DFT-r2SCAN run on melt-quenched amorphous InGaZnO4 (quench rate 270 K/ps), Zn atom (bonded to 4 O; 3.61 Å from the defect) at an O vacancy holding one H (charge -1; as H on metal; the missing O was bonded to 1 In, 1 Ga and 2 Zn; nearest metals Zn at 1.7 Å, Zn at 1.8 Å, Ga at 1.8 Å, In at 2.6 Å and Zn at 3.3 Å) (remark: such values missed their lab check; a learned potential made the glass; it may ionize in a larger cell; metals trap two of the electrons, and in HSE06 such forms are almost never as stable as charge +1) finished: ⁶⁷Zn C_Q = 19.2 MHz, electric-field-gradient (EFG) asymmetry η = 0.35